Computed values

At the r2SCAN molecular dynamics level, the recoil ejection of HfF from the surface of initially bare amorphous HfO2 surface with O replaced by 2 F (2.5 per nm²) (kick along the outward normal to the group HfF as a whole with ligands that it shared with its neighbours, which has 3 Hf-O, 3 Hf-F and 1 F-Hf bonds to the surface and whose Hf lies 2.83 Å below the highest atom, 1.19 nm² cell at 0 K, one trajectory after a recoil of 17.96 eV, the departing fragment being the kicked atoms with any ligands that hung on them, less any that have broken away) (remark: may be off, as the trajectory didn't conserve energy well; a learned potential made the glass) shows a magnetic moment within the departing fragment's atomic spheres (at 151.44 fs) of 0.00 μB, a magnetic moment within the departing fragment's atomic spheres (at 198.04 fs) of 0.00 μB, a magnetic moment within the departing fragment's atomic spheres (at 262.64 fs) of 0.00 μB, a magnetic moment within the departing fragment's atomic spheres (at 310.01 fs) of 0.00 μB and a magnetic moment within the departing fragment's atomic spheres (at 361.48 fs) of 0.00 μB.

According to r2SCAN molecular dynamics, the recoil ejection of ZrBr3 from the surface of originally bare monoclinic ZrO2(-111) on which O has been replaced by 2 Br at 6.8 per nm² (kick along the outward normal to the group ZrBr3 as a whole, which has 3 Zr-Br bonds to the surface and whose Zr lies 2.12 Å below the highest atom, 1.33 nm² cell at 0 K, one trajectory after a recoil of 2.348 eV, the departing fragment being the kicked atoms with any ligands that hung on them, less any that have broken away) (remark: may be off, as the trajectory didn't conserve energy well) has a magnetic moment within the departing fragment's atomic spheres (at 545.03 fs) of 0.00 μB and a magnetic moment within the departing fragment's atomic spheres (at 701.02 fs) of 0.00 μB.